First-principles data

Hf2Au3 (#129), (100) surface, film 7.0 angstroms in thickness
functional: r²SCAN+SOC
remark: doubtful: it includes the strain energy of another functional's geometry
surface formation energy: 2.08 J m-2